Calculated properties

formula  case  theory  remark  result
anatase TiO2 co-doped with 2 In and 1 W on Ti sites per 16 formula units  lowest-energy configuration found, zero stress, space group C2  r2SCAN+rVV10  not checked against measurements  fraction of O character at the top of the valence band 0.96; Ti-projected weight of the conduction band edge 0.98
rock-salt MgO with 2 Cd for Mg in 16 formula units  one quasi-random cell, stress-free, space group Fmmm  r2SCAN+rVV10  not checked against measurements  fraction of O character at the top of the valence band 0.84; fraction of Cd character at the top of the valence band 0.13; O-projected weight of the conduction band edge 0.48; Cd-projected weight of the conduction band edge 0.26; Mg-projected weight of the conduction band edge 0.25